{"compound": "Al₄TeSeS₂", "system": "two-dimensional structure", "method": "GLLB-SC", "hole mass (harmonic mean over directions) [m_e]": 0.263}